MoTiSi2, (100) thin film, thickness ≈ 8 Å, indices referred to the ordered cell, Hf substituted for the outermost Ti / r2SCAN / electron work function: 4.00 eV
BiSr4Sb (I4mm), (100) slab, 7.5 Å thick / vdW-DF-cx / electron work function: 1.60 eV